amorphous SiO2 on amorphous InGaZnO4 (model 2), Cu on Ga's site with added H (charge 0; spin moment 1 μB; 3.6 Å into the amorphous InGaZnO4 from the interface; nearest its centre are O at 1.1 Å, O at 1.8 Å and Ga at 2.0 Å) in a stack / PBEsol on HSE06 geometries (remark: atoms' shifts narrowly missed their lab check; one small model of the interface; a lower structure may be missing) / defect-induced O 1s BE shift in the initial-state approximation (one atom, 3.9 Å from the defect center) 0.04 eV / defect-induced Ga 2p BE shift in the initial-state approximation (one atom, 3.9 Å from the defect center) 0.19 eV / defect-induced O 1s BE shift in the initial-state approximation (one atom, 4.2 Å from the defect center) 0.15 eV / defect-induced In 3d BE shift in the initial-state approximation (one atom, 4.8 Å from the defect center) -0.07 eV / defect-induced In 3d BE shift in the initial-state approximation (one atom, 5.2 Å from the defect center) 0.00 eV